DFT results

Formula	Symmetry	Case	Functional	Remark	Surface energy [J/m2]	measured
double perovskite Ca2NiWO6	-	(010) facet, 11.0 Å film	PBEsol	-	1.34	-
Sc6FeSe2	P-62m	(10-10) surface, 12.7 Å film	LDA	doubtful: it includes the strain energy of another functional's geometry	0.90	-
tetragonal Li6S2Se	I4/mmm, no. 139	(101) facet, 7.9 Å film	LDA	doubtful: it includes the strain energy of another functional's geometry	0.55	-
Ca4Au2Ge	R-3m	(0001) surface, 16.5 Å film	PET-OMat-S (machine-learned potential)	-	0.38	-
α-Cr	-	(311) facet, 8.9 Å film	r2SCAN	-	3.89	Cr (bcc, Im-3m): mean surface energy = 2.2 J/m²
Mg2Pb2Se3Te	P1	(010) surface, 10.4 Å film	r2SCAN	doubtful: the cell's symmetry or starting geometry may have kept it from a lower structure	0.43	-
NbRuNiAl	F-43m	(110) surface, 10.7 Å film	BLYP	doubtful: it includes the strain energy of another functional's geometry	1.40	-
λ-MnO2	-	(001) facet, 8.0 Å film	r2SCAN	not the ground state	1.25	-